Calculated properties

crystal	symmetry	system	observed	functional	theoretical E_gap [eV]
SrTa2O6	C2/m	(010) surface, 5.8 Å film	bulk SrTa2O6 (orthorhombic, Pnma): band gap = 4.4 eV	HSE06 hybrid DFT	5.57
CsMo3S3	P63/m, #176	(0001) surface, slab thickness = 8.8 Å	-	DFT (PBEsol)	0.16
Ti2Ru	I4/mmm, #139	-	-	HSE06 hybrid DFT	0.00
Mg2Rh	Cmcm, #63	(010) surface, slab thickness = 13.6 Å	-	HISS	0.00
ordered Mg0.5Cd0.5S	Pna21, #33	(010) surface, slab thickness = 4.1 Å	-	HSE12	4.21
Ti2W3	-	(0001) film, ~9 Å slab cut parallel to {111} of the cubic parent structure, with Ge occupying the outermost Ti sites	-	r2SCAN meta-GGA	0.00
NbRh5	Cmmm, #65	-	-	r2SCAN meta-GGA	0.00
SrSn5Te6	C2/m, #12	(010) surface, slab thickness = 13.5 Å	-	DFT (PBEsol)	0.35